DFT results

CaScIrO6 (P-31c), at 600 K by r2SCAN → frequency ω at which the normalized cumulative κL of 100 nm grains reaches 50% 59 cm-1, frequency ω at which the normalized cumulative κL of 100 nm grains reaches 90% 196 cm-1